Calculated properties

Formula & Symmetry & Case & Functional & Remark & Mean electron mass [m_e] \\
\hline
strontium calcium antimonide (SrCa$_2$Sb$_2$) & #164 & - & r2SCAN & - & 0.60 \\
sodium strontium lead iodide (Na$_2$SrPbI$_6$) & #146 & - & r2SCAN & - & 1.35 \\
Au$_3$TeSe$_3$Br & #160 & - & TASK & - & 0.56 \\
indium aluminum gallium sulfide (In$_2$AlGaS$_6$) & #1 & - & r2SCAN & - & 0.28 \\
indium gold zirconium chloride (InAuZrCl$_6$) & #156 & - & r2SCAN & - & 0.71 \\
CsPdO$_6$Br & #149 & - & MN12-L & - & 1.72 \\
MgAg2GeS4 & I-42m & - & TM & - & 0.20 \\
Sr$_3$BrCl$_5$ & #38 & - & HSE06 & - & 0.49 \\
potassium lithium tin selenide (K$_2$Li$_2$SnSe$_4$) & #12 & - & WC & - & 0.15 \\
Al$_5$P$_4$As & #44 & - & r2SCAN & doubtful & 0.32 \\
InAsO4 & I41/a & - & r2SCAN & - & 0.23 \\
AgCuZnSiSe$_4$ & #82 & - & PBEsol & - & 0.08 \\
Al$_5$P$_3$As$_2$ & #8 & - & LDA & doubtful & 0.32 \\
CuAu-ordered GaAlN$_2$ & #115 & pressure: 8 GPa & LDA & doubtful & 0.38 \\
CsK4Cl5 & Immm & - & r2SCAN & - & 0.45 \\
CuNCO & #63 & - & HLE17 & - & 0.75 \\